Computed values

low-density amorphous InGaZnO₄ (4.75 g/cm³), H atom (neighbours Ga at 1.64 Å (which has 3 O), In at 1.97 Å (4 O); nearest O at 2.59 and 2.71 Å) at an O vacancy holding two H (charge +2; as one H on metal and a hydroxyl; the missing O was bonded to 2 In and 1 Ga; nearest metals Ga at 1.7 Å, In at 2.0 Å, In at 2.4 Å, Ga at 3.3 Å and Zn at 3.8 Å) | HSE06 on r²SCAN geometries (remark: such values missed their lab check, which had only other elements; a learned potential made the glass) | ²H NMR quadrupolar coupling parameter C_Q 0.084 MHz | quadrupolar asymmetry parameter η_Q 0.03